DFT results

HfTi<sub>3</sub>N<sub>2</sub> (Pmn2<sub>1</sub>), C-on-N substitution (next to 2 Hf and 4 Ti), 12.5% C substitution; r2SCAN meta-GGA; electronic density of states near the Fermi level (within about 0.4 eV) 0.471 states/eV per atom
CaHfO2Te (I4mm); DFT (PBE) (remark: doubtful: the gap is so narrow that the bands may be crossed or inverted); calculated electronic band gap 0.08 eV
zinc metasilicate (C2/m), (100) facet, d<sub>slab</sub> = 5.9 Å; PBEsol+D3(BJ) (remark: doubtful: it includes the strain energy of another functional's geometry); surface energy per unit area 1.06 J m-2
YScAlN<sub>3</sub> (P3m1), neutral Al vacancy, calculated in a cell of 24 atoms; DFT (PBE) (remark: doubtful: the moment doesn't fit the electron count, so bands are partly filled on this k-mesh); net spin magnetic moment per cell 0.769 μB; maximum site-projected spin moment 0.117 μB
Cd<sub>2</sub>I<sub>2</sub>BrCl, isolated sheet; DFT-LDA; ionization potential 6.39 eV
BiSbSe<sub>3</sub> (C2/m); PBE+D3(BJ); lattice constant a 7.080 angstrom; b-axis lattice constant 4.084 angstrom; lattice constant c 18.93 angstrom; density ρ 6.944 g/cc; mean nearest-neighbour distance 2.869 angstrom; mean Se–neighbor distance (3 nearest neighbors) 2.895 angstrom
CaBaS<sub>2</sub> (R-3m); DFT (PBEsol); volume 26.9 Å³ per atom
In<sub>2</sub>Ga<sub>3</sub>As<sub>5</sub> (R3m), (11-20) facet, d<sub>slab</sub> = 8.3 Å; r2SCAN meta-GGA (remark: doubtful: it includes the strain energy of another functional's geometry); surface energy per unit area 0.58 J m-2
Y2TaNbO8 (C2); DFT (PBEsol); formation energy -3.29 eV per atom
zirconium disulfide (P-3m1), isolated sheet, 1L; DFT-LDA; energy of cleavage 0.21 J m-2
bcc Fe (Im-3m), (001) surface, 4.2 Å film; DFT (PBE); surface energy per unit area 2.51 J m-2 [measured: Fe (Im-3m): mean surface energy 2.17 J/m²]
cubic diamond (carbon); DFT (PBE); lattice constant a 3.572 angstrom; density ρ 3.502 g/cc; mean nearest-neighbour distance 1.547 angstrom; mean C–neighbor distance (4 nearest neighbors) 1.547 angstrom [measured: a = 3.57 Å (diamond, natural diamond), density 3.51 g/cm³ (diamond, 298 K, type I)]
CdZnSeTe (R3m), (11-20) surface, 8.6 Å film; HSE06@PBE; conduction band minimum below the vacuum level 3.74 eV
PbCl2-type barium bromide, (001) facet, d<sub>slab</sub> = 9.9 Å; PBE0@PBE; ionization potential 7.80 eV
GeCrTe<sub>3</sub> (R-3), isolated sheet, 1L; HSE06 hybrid DFT; conduction band minimum below the vacuum level 4.17 eV
L12 AuAg3 (Pm-3m), (111) surface, 4.8 Å film; PET-OMAD-S (machine-learned potential); surface energy per unit area 0.98 J m-2
magnesium alanate (P-3m1), isolated sheet, 1L; r²SCAN+D3(BJ); conduction band minimum below the vacuum level 2.75 eV
Zr<sub>2</sub>SnPbH<sub>6</sub> (Amm2); DFT (PBE); volume 12.5 Å³ per atom
HfZr<sub>2</sub>N<sub>3</sub> (P2<sub>1</sub>/m), neutral N vacancy (next to 3 Hf and 3 Zr), calculated in a cell of 24 atoms; r2SCAN meta-GGA; electronic density of states near the Fermi level (within about 0.4 eV) 0.336 states/eV per atom
orthorhombic lanthanum tantalate, (010) facet, d<sub>slab</sub> = 22.5 Å; DFT (PBE); conduction band minimum below the vacuum level 2.76 eV
Zr<sub>3</sub>C<sub>2</sub> (R-3c), neutral C self-interstitial, calculated in a cell of 30 atoms; r²SCAN+rVV10+SOC; electronic density of states near the Fermi level (within about 0.4 eV) 0.475 states/eV per atom
spinel zinc gallate, neutral O vacancy, calculated in a cell of 28 atoms; DFT (PBE); average nearest-neighbor outward relaxation at the defect site -0.091 angstrom; maximum atomic displacement in the host lattice 0.341 angstrom
Al<sub>2</sub>SeS (R3m), neutral Al vacancy (next to 1 Al and 3 Se), vs. pure elements, 28 atoms/cell; MACE-MPA-0+D3(BJ) (machine-learned potential); E<sub>form</sub> 1.83 eV
SnSi5Ge10 (Imm2); DFT-LDA (remark: doubtful: it includes the strain energy of another functional's geometry); formation energy 0.05 eV per atom
Pt<sub>2</sub>Pd<sub>2</sub>Te<sub>7</sub>S (Pm), pair in the middle configuration; DFT (PBE); electronic density of states near the Fermi level (within about 0.4 eV) 0.460 states/eV per atom; pair interaction energy (negative = attractive) 0.016 eV
GeSiO<sub>4</sub> (C222<sub>1</sub>), (110) facet, d<sub>slab</sub> = 5.0 Å; SevenNet-0+D3(BJ) (machine-learned potential); surface energy per unit area 0.72 J m-2
ordered Sb2S0.5Se0.5Te2 (Pm), two-dimensional crystal, 2L; PBE+D3(BJ); energy of cleavage 0.49 J m-2
theta-Al2O3 (C2/m), (110) surface, 11.4 Å film; HSE06@PBE; calculated E<sub>g</sub> (direct) 5.042 eV [measured: bulk Al2O3 (sapphire, R-3c): band gap 8.86 eV (perpendicular orientation)]
GST124, isolated sheet; r²SCAN+rVV10 (remark: doubtful); ionization potential 4.66 eV
L10 NiFe (P4/mmm), (110) surface, 10.5 Å film; DFT (PBEsol) (remark: doubtful); spin polarization near the Fermi level -60.62 %
strontium nickel tungstate (I4/m), vanadium-on-W substitution, substitution level 1/4; DFT (PBEsol); lattice constant a 5.496 angstrom; lattice constant c 7.789 angstrom; mean distance between the dopant and its 6 nearest neighbours 1.890 angstrom; relative change in volume per atom -2.320 %
lanthanum yttrium oxide (P3m1), (11-20) facet, d<sub>slab</sub> = 7.6 Å; DFT (PBE); surface energy per unit area 0.98 J m-2